DFT results

r2SCAN gives MgB4 [Pnma] an E_form of -0.18 eV atom⁻¹. In experiments on it, the formation enthalpy is -0.218 eV/atom (298 K, high-temperature equilibrium). SCAN+rVV10 predicts that Rh3Ru [P4/mmm] (remark: doubtful: it includes the strain energy of another functional's geometry) has an E_form of 0.02 eV atom⁻¹. PBEsol predicts that Cd2Cu4SiGeSe4Te4 [P1] has an E_form of -0.21 eV atom⁻¹. LDA gives PdGeS [Pca21] (remark: doubtful: it includes the strain energy of another functional's geometry) an E_form of -0.63 eV atom⁻¹. MS-B86bl gives Ti2HfZr3GeSi2 [Amm2] (remark: doubtful: it includes the strain energy of another functional's geometry) an E_form of -0.76 eV atom⁻¹. vdW-DF2 predicts that CdZnIr4Mg6Si4 [Cm] (remark: doubtful: it includes the strain energy of another functional's geometry) has an E_form of -0.48 eV atom⁻¹. r2SCAN predicts that HgRbCsTe [P4_222] has an E_form of -0.92 eV atom⁻¹. r2SCAN gives GeCr2VSe2S4 [P1] (remark: doubtful: it includes the strain energy of another functional's geometry) an E_form of -0.75 eV atom⁻¹. vdW-DF-cx gives NiPt2Te6 [P-31m] (remark: doubtful: it includes the strain energy of another functional's geometry) an E_form of -0.32 eV atom⁻¹. r2SCAN gives Zr2CoSi2 [C2/m] an E_form of -0.89 eV atom⁻¹. PBEsol predicts that TiMnPtAl [F-43m] has an E_form of -0.72 eV atom⁻¹. PBEsol gives SnSc6GeN [F-43m] an E_form of -0.91 eV atom⁻¹. LDA gives HfAg3F7 [Cm] (remark: doubtful: it includes the strain energy of another functional's geometry) an E_form of -2.33 eV atom⁻¹. r2SCAN gives W6V2CN7 [P3m1] an E_form of -0.52 eV atom⁻¹. vdW-DF3-opt1 predicts that BeBaPH [P3m1] (remark: doubtful: it includes the strain energy of another functional's geometry) has an E_form of -0.78 eV atom⁻¹. vdW-DF3-opt1 predicts that Sc2Y2La [P4/mbm] (remark: doubtful: it includes the strain energy of another functional's geometry) has an E_form of 0.11 eV atom⁻¹.